Simulation summary

Formula  Space group  System  Theory  Remark  Result
Ta2AlC  P63/mmc, #194  diffusion of interstitial cadmium  PBEsol on r2SCAN geometries  not checked against measurements  migration barrier (within the (001) plane) 0.08 eV; upper bound on the migration barrier (in all three dimensions) 11.20 eV; solution energy at the highest saddle (against bulk Cd) 3.10 eV
aqueous conversion of [In(C3H4N2)2(OH)(H2O)3]²⁺ (octahedral, singlet, ligand bound by 2 ring N, protonated at ring N ×2) to [In(C3H4N2)2(OH)(H2O)4]²⁺ (pentagonal bipyramidal, singlet, ligand bound by 2 ring N, protonated at ring N ×2)  -  balanced by liquid water; ligand, in any protonation state: imidazole  PBE0-D3(BJ)/SMD//B3LYP-D4 with no outer waters  not checked against measurements  standard Gibbs energy change at 25 °C 29.0 kJ/mol
B2H6 on the Si(100)-(2×1):F surface, one F on every dimer atom  -  non-dissociative adsorption, θ = 0.85 nm⁻²  HSE06-D3//r2SCAN+rVV10  not checked against measurements  adsorption energy (negative if bound) -0.24 eV
pre-reactive complex for gas-phase ligand exchange between TaH(CH3O)4 and AlH3 to form TaH2(CH3O)3 and AlH2(CH3O)  -  multiplicity = 1  PW6B95-D3(BJ)//ωB97X-D3(BJ)  not checked against measurements  enthalpy at 298 K relative to the separated reactants -142.4 kJ/mol
the gas-phase ligand exchange SiBr4 + AlI3 → SiBr3I + AlBrI2  -  -  r2SCAN-D4//ωB97X-D3(BJ)  not checked against measurements  activation enthalpy at 298 K (from separated reactants, singlet path) 70.7 kJ/mol
breaking of the Si–O bond by an aqueous OH⁻ ion in a Si(OH)3-OSi(NH2)3 cluster representing silicon oxynitride  -  1 M etchant, 3 more waters treated explicitly, associative channel  ωB97M-V/SMD//B3LYP-D4  this method missed its lab check  gas-phase electronic part of the Gibbs energy barrier at 25 °C 15.6 kJ/mol; continuum solvation part of the Gibbs energy barrier at 25 °C 45.9 kJ/mol; zero-point part of the Gibbs energy barrier at 25 °C -6.3 kJ/mol; thermal enthalpy part of the Gibbs energy barrier at 25 °C -0.5 kJ/mol; entropic (-TΔS) part of the Gibbs energy barrier at 25 °C 1.5 kJ/mol
gaseous Zn(OH)(iPr-amd)  -  name: (N,N'-diisopropylacetamidinato)(hydroxo)zinc  binary-encounter-Bethe (BEB) theory on G0W0 levels//ωB97X-D3(BJ)  this method missed its lab check  peak total electron-impact ionization cross section 31.0 Å²
HZO (HfZrO4)  Pc, #7  tungsten-for-hafnium substitution paired with an aluminum-for-zirconium substitution, polar orthorhombic phase, Hf and Zr in alternate (001) planes, charge -1, spin 1, about C1 symmetry, nucleus: Hf with 7 O at 2.05 to 2.25 Å, 3.53 Å from the atom with the most spin  hybrid DFT (HSE06)  hardly checked against measurements for such a metal; the isotropic part lacks core polarization  principal ¹⁷⁷Hf hyperfine value (smallest in size) 4.32 MHz; principal ¹⁷⁷Hf hyperfine value (middle in size) 4.54 MHz; principal ¹⁷⁷Hf hyperfine value (largest in size) 5.34 MHz